DFT results

When free-standing monolayer h-BN with a single B vacancy, at 4% biaxial tension (71-atom supercell of the sheet) is calculated with HSE06+rVV10 on r2SCAN+rVV10 geometries, the absolute HOMO level on the vacuum scale is -6.73 eV and the E<sub>LUMO</sub> vs. vacuum is -4.39 eV.
When one Fe atom on free-standing monolayer 1H-MoTe2 with one Mo vacancy (where it lands, in a periodic sheet of 62 atoms) is calculated with HSE06+rVV10 on r2SCAN+rVV10 geometries, the top filled electronic level, measured from the vacuum level on the side where the atom sits is -5.09 eV and the lowest unoccupied eigenvalue aligned to the electrostatic vacuum potential on the atom's side is -4.25 eV.
When single Y atom on a freestanding hexagonal-phase SiO<sub>2</sub> bilayer, pristine (as-landed position, N<sub>sheet</sub> = 84 with PBC) is calculated with HSE06+rVV10 on r2SCAN+rVV10 geometries, the top filled electronic level, measured from the vacuum level on the side where the atom sits is -2.49 eV and the lowest unoccupied eigenvalue aligned to the electrostatic vacuum potential on the atom's side is -2.31 eV.
We ran r2SCAN+rVV10 on a single Pb atom on unsupported monolayer hexagonal BN with a six-atom ring hole passivated by 6 H, one per rim atom (as-landed position, N<sub>sheet</sub> = 72 with PBC) and found that its top filled electronic level, measured from the vacuum level on the side where the atom sits is -3.87 eV and its lowest unoccupied eigenvalue aligned to the electrostatic vacuum potential on the atom's side is -2.30 eV.
We ran r2SCAN+rVV10 on single Sr atom on freestanding 1H-phase WS<sub>2</sub> monolayer with two S vacancies on opposite faces at nearest sites (as-landed position, N<sub>sheet</sub> = 79 with PBC) and found that its top filled electronic level, measured from the vacuum level on the side where the atom sits is -4.21 eV and its lowest unoccupied eigenvalue aligned to the electrostatic vacuum potential on the atom's side is -3.37 eV.
When individual Rh atom on a free-standing 1H-MoTe<sub>2</sub> membrane with a single-atom Mo vacancy (as-landed position, N<sub>sheet</sub> = 62 with PBC) is calculated with HSE06+rVV10 on r2SCAN+rVV10 geometries, the top filled electronic level, measured from the vacuum level on the side where the atom sits is -5.04 eV and the lowest unoccupied eigenvalue aligned to the electrostatic vacuum potential on the atom's side is -4.27 eV.
When one Na atom on free-standing monolayer h-BN with a single B vacancy, at 4% biaxial tension (where it lands, in a periodic sheet of 71 atoms) is calculated with r2SCAN+rVV10, the top filled electronic level, measured from the vacuum level on the side where the atom sits is -5.44 eV and the lowest unoccupied eigenvalue aligned to the electrostatic vacuum potential on the atom's side is -4.02 eV.
When single Zn atom on freestanding pristine monolayer 1H-MoSe<sub>2</sub> (as-landed position, N<sub>sheet</sub> = 81 with PBC) is calculated with HSE06+rVV10 on r2SCAN+rVV10 geometries, the top filled electronic level, measured from the vacuum level on the side where the atom sits is -5.77 eV and the lowest unoccupied eigenvalue aligned to the electrostatic vacuum potential on the atom's side is -3.87 eV.
When single Sb atom on freestanding 1H-phase MoSe<sub>2</sub> monolayer with two Se vacancies on opposite faces at nearest sites (as-landed position, N<sub>sheet</sub> = 79 with PBC) is calculated with r2SCAN+rVV10, the top filled electronic level, measured from the vacuum level on the side where the atom sits is -5.42 eV and the lowest unoccupied eigenvalue aligned to the electrostatic vacuum potential on the atom's side is -5.12 eV.
When single Ni atom on freestanding 1H-WSe<sub>2</sub> monolayer with one Se vacancy in the top Se layer (deposited from above, final relaxed position, 80 atoms in the periodic sheet) is calculated with r2SCAN+rVV10, the top filled electronic level, measured from the vacuum level on the side where the atom sits is -5.25 eV and the lowest unoccupied eigenvalue aligned to the electrostatic vacuum potential on the atom's side is -3.95 eV.
We ran HSE06+rVV10 on r2SCAN+rVV10 geometries on single Mg atom on freestanding monolayer h-BN with a tetravacancy (one B and its three nearest neighbours missing) (as-landed position, N<sub>sheet</sub> = 68 with PBC) and found that its top filled electronic level, measured from the vacuum level on the side where the atom sits is -4.64 eV and its lowest unoccupied eigenvalue aligned to the electrostatic vacuum potential on the atom's side is -2.34 eV.
When one Ti atom on free-standing monolayer 1H-WS2 with one S vacancy in the upper face (where it lands from above, in a periodic sheet of 80 atoms) is calculated with r2SCAN+rVV10, the top filled electronic level, measured from the vacuum level on the side where the atom sits is -5.40 eV and the lowest unoccupied eigenvalue aligned to the electrostatic vacuum potential on the atom's side is -3.85 eV.